First-principles data

Sn on Zn's site in zinc-blende ZnS [F-43m] (charge +2, atom: Sn with 4 S at 2.42 Å, part of the defect) was studied in PBEsol ΔSCF on r2SCAN geometries (remark: such values missed their lab check, which had only other elements; less sure, as charge may have moved towards the hole), where its Sn 3d core-level binding energy shift relative to substitutional Sn on the Zn site in charge state 0 equals 2.20 eV.